Computed values

amorphous HfO2 with 6.7 OH/nm², tetrakis(dimethylamido)hafnium adsorbed on a full inhibitor layer of 1-hexyne (bound by BuCCH + OH* → C6H9* + H2O; 5.0 per nm²), supercell area of 1.19 nm²
functional: r2SCAN+rVV10
remark: not checked against measurements; one patch of a glass that a learned potential made
adsorption energy of the intact molecule, negative when bound: -0.79 eV